First-principles data

Formula; Space group; Case; Method; Remark; Result
AlB3As4; R3m, no. 160; (11-20) face, 5.2-Å-thick slab; DFT (PBEsol); -; surface energy σ 1.09 J/m²
lutetium cobaltite perovskite; Pnma, no. 62; (100) face, 5.4-Å-thick slab; HSE06 hybrid DFT; -; electron affinity (EA) 3.85 eV
LaY2Ga6; P-31m, no. 162; neutral La antisite on the Y site (LaY), 27-atom supercell; DFT-LDA; -; mean density of states in a window of roughly ±0.4 eV centred on E_F 0.466 states/eV per atom
Au5Ag6Ga; Immm, no. 71; -; MACE-MPA-0 (machine-learned potential); -; bulk modulus B_0 94 GPa
Co2Pd2Ni; I4mm, no. 107; (110) face, 5.5-Å-thick slab; r2SCAN meta-GGA; -; net magnetization 1.07 μ_B/atom
ordered HgSe0.5Te0.5; R3m, no. 160; neutral native Se interstitial (Se(i)), 32-atom supercell, referenced to the pure elements; DFT (PBEsol); -; energy of formation 1.04 eV
YPt2Cu2; I4/mmm; neutral Cu interstitial, 25-atom cell, from the pure elements; mBEEF; doubtful: it includes the strain energy of another functional's geometry; energy of formation 0.58 eV
Hf4Co7Ge6; Im-3m, no. 229; substitutional Sb on the Co site (SbCo) (6-fold site), 1 out of 14; r2SCAN meta-GGA; -; substitution energy E_sub 4.92 eV
MgTiAu4; Cmmm, no. 65; (010) face, 4.3-Å-thick slab; WC; -; mean density of states in a window of roughly ±0.2 eV centred on E_F 1.085 states/eV per atom
InAl2NP2; Imm2, no. 44; (100) face, 9.4-Å-thick slab; HSE12s; -; calculated electronic band gap 2.10 eV
CoNi3; P-6m2, no. 187; (11-20) face, 6.1-Å-thick slab; HSE06 hybrid DFT; doubtful: it includes the strain energy of another functional's geometry; surface energy σ 1.53 J/m²
KNaMg2Bi2; P4mm; -; HSE06 hybrid DFT; -; "calculated widest band gap in the vicinity of the Fermi level 0.702 eV; calculated energy of the lowest unoccupied state relative to the highest occupied state 0.702 eV"
NbPt2; -; (110) film, t ≈ 10 Å, outermost Nb atoms replaced with Hf; r2SCAN meta-GGA; -; work function 4.49 eV
Hf2Ir; I4/mmm, no. 139; (001) face, 5.2-Å-thick slab; r2SCAN meta-GGA; -; surface energy σ 2.28 J/m²
RbAgHgTe2; C2/m; (100) surface, 13.7 Å film; mBEEF; doubtful: it includes the strain energy of another functional's geometry; surface energy σ 0.13 J/m²
Sc2InS; R3m, no. 160; (11-20) face, 7.0-Å-thick slab; rev-vdW-DF2; -; work function 3.31 eV
NbCoGe; P63mc, no. 186; (11-20) face, 6.0-Å-thick slab; DFT-LDA; doubtful: it includes the strain energy of another functional's geometry; surface energy σ 2.98 J/m²
Ag8Al; I4/mmm; -; DFT-LDA; doubtful: it includes the strain energy of another functional's geometry; heat of formation -0.03 eV per atom
gallium tantalate (GaTaO4); C2/m, no. 12; -; DFT (PBEsol); -; CBM effective mass 1.52 m₀
Sc7P3; P63mc, no. 186; substitutional W on the Sc site (WSc) (site 1 of 3), 1 out of 28; r2SCAN meta-GGA; -; substitution energy E_sub 1.00 eV
ordered Hf0.8Zr0.2S1.2Se0.8; P3m1, no. 156; neutral Se antisite on the S site (SeS) (site 1 of 6), 45-atom supercell, referenced to the pure elements; r2SCAN+D3(BJ)-ATM; -; energy of formation 0.48 eV
Hf2Ti2SnS10; -; substitutional As on the S site (AsS) (next to 1 Sn and 2 Ti) in a sheet, 1 out of 30; r2SCAN meta-GGA; -; "calculated widest band gap in the vicinity of the Fermi level 0.442 eV; calculated energy of the lowest unoccupied state relative to the highest occupied state 0.000 eV"
VCuGa2; P4/mmm, no. 123; neutral vanadium antisite on the Ga site, 32-atom supercell, referenced to the pure elements; PET-MAD-S 1.6 (machine-learned potential); -; energy of formation 0.49 eV
Y3Cu; P4/mmm; (110) surface, 12.2 Å film; MACE-MPA-0 (machine-learned potential); -; surface energy σ 0.84 J/m²